Calculated properties

Q: What does transition-state theory on r²SCAN+rVV10 give for the reaction SnH4(g) → SnH3* + H* (dissociative adsorption) at the two atoms of one dimer (bare Si and bare Si) on otherwise H-covered Si(001)-2×1 (2.36 nm² cell) (remark: this method missed its lab check on barriers; a lower path may exist)?
A: The log10 of the rate in s⁻¹ per unoccupied site for gas-phase reactant at 1 Torr crossing the barrier at 1000 °C is 4.3.

Q: What does transition-state theory on HSE06-D3(BJ)//r²SCAN+rVV10 give for the etch step (*O)SiF3 + ClF3(g) → *OClF2 + SiF4(g) (ClF3 breaking the last Si-O back bond; once the site has reacted with 1 HF) on a-SiO2 with 4.1 F atoms/nm² (at the Si that starts bonded to F at 1.56, F at 1.57, F at 1.57 and O at 1.61 Å, whose 1.61 Å bond breaks, 1.45 nm² cell) (remark: r2SCAN+rVV10 missed its lab check on barriers; a lower path may exist; one patch of a glass that a learned potential made; one site of one small amorphous model; the surface is metastable, as it has a lower form)?
A: The log10 of the forward rate per vacant site (s⁻¹) from the gas at a reactant partial pressure of 1 Torr and 25 °C is -8.5, the log10 of the forward rate per vacant site (s⁻¹) from the gas at a reactant partial pressure of 1 Torr and 250 °C is -4.8, the log10 of the forward rate per vacant site (s⁻¹) from the gas at a reactant partial pressure of 1 Torr and 600 °C is -2.7, the log10 of the forward rate constant (s⁻¹) at 25 °C, starting from the adsorbed reactant is 0.6 and the log10 of the forward rate constant (s⁻¹) at 250 °C, starting from the adsorbed reactant is 5.0.